First-principles data

Formula; Symmetry; Case; Functional; Remark; Result
rhombohedral Mg2Sc3MnS8; No. 166; -; r²SCAN+rVV10; -; "density of states within about 0.4 eV of the Fermi level 0.145 states/eV per atom; spin polarisation near the Fermi level 99.76 %; largest spin moment on one atom 3.938 μB"
tetragonal Zr8CN7; No. 123; neutral missing N atom (VN) (site 4 of 4), periodic cell with 32 atoms; HSE06 hybrid DFT; -; density of states within about 0.4 eV of the Fermi level 0.274 states/eV per atom
cubic TiFe4Zn; No. 216; -; r2SCAN meta-GGA; doubtful; "density of states within about 0.4 eV of the Fermi level 0.763 states/eV per atom; spin polarisation near the Fermi level -44.13 %; largest spin moment on one atom 2.429 μB"
monoclinic TaNb2N3; No. 11; H-on-N substitution (HN) (next to 2 Nb and 4 Ta), site fraction 1/12; WC; -; density of states within about 0.4 eV of the Fermi level 0.341 states/eV per atom
triclinic MgAuSe2O6; No. 2; neutral native O interstitial (O_{i}), periodic cell with 30 atoms; DFT (PBEsol); doubtful: it relaxed to a cell whose proportions differ from the given one's by over 8%; density of states within about 0.4 eV of the Fermi level 0.112 states/eV per atom
trigonal Ta5WAl2C4; No. 164; -; HSE06 hybrid DFT; -; density of states within about 0.4 eV of the Fermi level 0.249 states/eV per atom
Ca6AuAg; I4/mmm; neutral Ca vacancy (13-fold site), 32-atom cell; HISS; -; density of states within about 0.4 eV of the Fermi level 0.710 states/eV per atom
orthorhombic La5Si2Te; No. 69; neutral missing La atom (VLa) (3-fold site), periodic cell with 32 atoms; HISS+SOC; -; density of states within about 0.4 eV of the Fermi level 0.808 states/eV per atom
tetragonal HfZr4Zn3; No. 123; Nb-on-Zr substitution (NbZr) (next to 4 Hf, 4 Zn and 4 Zr), site fraction 1/16; HSE06 hybrid DFT; -; density of states within about 0.4 eV of the Fermi level 0.594 states/eV per atom
Mn5Si3-type Zr5Si3; No. 193; Bi-on-Zr substitution (BiZr) (8-fold site), site fraction 1/20; HSE06 hybrid DFT; -; density of states within about 0.4 eV of the Fermi level 0.402 states/eV per atom
MnFe2Ni9; Cmmm; Ag substituting for Ni (site 4 of 4), 5.56% Ag; DFT-LDA; -; "density of states within about 0.4 eV of the Fermi level 0.878 states/eV per atom; spin polarisation near the Fermi level -35.86 %; net spin moment of the cell 28.24 μB; largest spin moment on one atom 3.345 μB"
orthorhombic CaZn2Sb2; No. 38; -; v2-sregTM; -; density of states within about 0.4 eV of the Fermi level 0.126 states/eV per atom